First-principles data

| Formula | Space group | Case | Theory | LTC in the direction of easiest heat flow at 100 K from the phonon Boltzmann equation at the r2SCAN level [W m⁻¹ K⁻¹] | Direction-averaged phonon thermal conductivity of the isotopically pure crystal at 100 K from the Boltzmann transport equation with r2SCAN [W m⁻¹ K⁻¹] | 4-phonon to total scattering rate ratio for heat-carrying modes (phonon BTE, r2SCAN, 100 K) [%] | κ-weighted median phonon MFP (r2SCAN, BTE, 100 K) [nm] | BTE-calculated LTC along the a axis at 100 K using r2SCAN [W m⁻¹ K⁻¹] | b-axis lattice thermal conductivity at 100 K from the Boltzmann transport equation with r2SCAN [W m⁻¹ K⁻¹] |
|---|---|---|---|---|---|---|---|---|---|
| monoclinic Bi2O3 | - | temperature: 100, grain: 2 | r2SCAN+rVV10 | 8.01 | 6.55 | 3.0 | 86.4 | 7.56 | 5.09 |
| BaNb2O3(AsO4)2 | R-3c | temperature: 100 | r²SCAN | 2.62 | 2.42 | 9.5 | 16.1 | 2.62 | 2.62 |